Formula; Space group; Case; Theory; Remark; Result
(100) HgMnRb2Cl6 surface; Fm-3m, cubic; 7.2 Å film; DFT-PBEsol; not the ground state; net magnetic moment μ 0.30 μB per atom
(100) Fe7Si surface; I4/mmm, tetragonal; 7.9 Å film; HISS; -; "mean density of states in a window of roughly ±0.2 eV centred on EF 0.247 states/eV per atom; spin polarization near EF -10.07 %; maximum spin magnetic moment on a single atom 3.081 μB"
Ga3Co2Ti3; P31m, trigonal; neutral cobalt vacancy, 24-atom cell, from the pure elements; vdW-DF2; doubtful: it includes the strain energy of another functional's geometry; defect formation energy 0.80 eV
TiMoSi; Pnma; -; PET-OMAD-S (machine-learned potential); -; lowest optical phonon frequency at Γ (imaginary shown as negative) 137.9 cm-1